wurtzite GaN (space group P63mc), Be on Ga's site next to interstitial Be, charge +1, Cs symmetry, local vibrational mode: the 2nd highest of 10; HSE06 at r²SCAN's lattice; harmonic wavenumber: 817 cm-1
hydroxylated monoclinic HfO2(-111) slab carrying 2.3 bridging and 2.3 terminal OH groups per square nanometer, band of the Hf-O stretch of OH bonded to Hf (one mode per cell) at the reacting site before the step O-H* + TaCl5 → O-TaCl4* + HCl, A_cell = 1.3 nm²; r²SCAN+rVV10 (remark: such values missed their lab check in r2SCAN+rVV10; less sure, as it couples to atoms that were held); harmonic wavenumber: 540 cm-1
hydroxylated α-Al2O3(0001), with 15.3 bridging OH per nm², band of the O-H stretch of weakly hydrogen-bonded OH bonded to two Al (the lower in wavenumber of 2 such; 2 modes per cell) at the reacting site after the step Ru(chd)(CO)3 → Ru(chd)(CO)2* + CO (chd = 1,3-cyclohexadiene), 1.4 nm² cell; rev-vdW-DF2 (remark: such values missed their lab check in r2SCAN+rVV10; the product may have lower forms); harmonic wavenumber (intensity-weighted mean): 3613 cm-1
β-Si3N4(10-10) (NH2: 4.5 nm⁻², NH: 4.5 nm⁻²), band of the N-H stretch of hydrogen-bonded NH bonded to Hf and Si (one mode per cell) at the reacting site after the step N-H* + HfCl4 → N-HfCl3* + HCl, A_cell = 1.3 nm²; PBEsol (remark: such values missed their lab check in r2SCAN+rVV10; the product may have lower forms); harmonic wavenumber: 3231 cm-1
α-cristobalite SiO2(101) surface with 4.9 single silanol groups per nm², band of the antisymmetric Si-O stretch of O bonded to Mg and two Si (mixed with the bend of OH bonded to Si; 2 modes per cell) at the reacting site before the step Mg-O-H* + HfCl4 → Mg-O-HfCl3* + HCl (earlier: MgCp2 binds at O-H and loses Cp as CpH, then H2O replaces the grafted group's Cp with OH, releasing CpH), A_cell = 1.6 nm²; rev-vdW-DF2 (remark: such values missed their lab check in r2SCAN+rVV10; other bonds also changed, which the equation doesn't show); harmonic wavenumber (intensity-weighted mean): 955 cm-1
a-InGaZnO4 terminated by OH at an areal density of 6.9 nm⁻², band of the rock of CH3 bonded to C (mixed with the C-C stretch of CH3 bonded to C; the 3rd highest in wavenumber of 3 such; 2 modes per cell) at the reacting site after the step O-AlMe(OiPr)* + H2O → O-Al(OH)(OiPr)* + CH4 (earlier: AlMe2(OiPr) monomer binds at O-H and loses Me as CH4), A_cell = 1.2 nm²; rev-vdW-DF2 (remark: such values missed their lab check in r2SCAN+rVV10; one small patch, and a learned potential made the glass; the product may have lower forms); harmonic wavenumber (intensity-weighted mean): 910 cm-1
otherwise H-covered Si(001)-2×1, band of the antisymmetric deformation of SiH3 bonded to C (2 modes per cell) at the reacting site after the step Si2H6(g) → SiH3* + SiH3* (at the two atoms of one dimer (bare Si and bare C)), 2.4 nm² cell; PBEsol (remark: the product may have lower forms); harmonic wavenumber (intensity-weighted mean): 889 cm-1
otherwise clean Si0.25Ge0.75(001)-2×1, band of the bend of SiH bonded to two Ge and Si (the lower in wavenumber of 2 such; one mode per cell) at the reacting site before the step H* + H* → H2(g) (at neighbouring atoms of two dimers in one row (Si-H and Si-H)), A_cell = 2.5 nm²; r²SCAN+rVV10; harmonic wavenumber: 571 cm-1; harmonic wavenumber with D in place of H: 422 cm-1
zinc-blende SiGe (space group F-43m), P on Si's site next to interstitial F, an ordered alloy, charge 0, Cs symmetry, local vibrational mode: the 2nd highest of 7, mostly of atoms other than the defect's F and P; PBEsol at r²SCAN's lattice; harmonic wavenumber (64-site cell, one k-point): 419 cm-1
w-aluminum nitride, C at the N position neighboring the H interstitial, charge +1, Cs symmetry, local vibrational mode: the 2nd highest of 2, a bend or wag of H across its bond to C; HSE06 at r²SCAN's lattice (remark: may lie within the host's longitudinal optical band); harmonic wavenumber: 939 cm-1
A-lanthanum oxide, Al at the La position neighboring Al at the La position, charge 0, Ci but nearly C2h symmetry, local vibrational mode: the 2nd highest of 7; PBEsol at r²SCAN's lattice (remark: its lab check passed, but had no case like this); harmonic wavenumber: 698 cm-1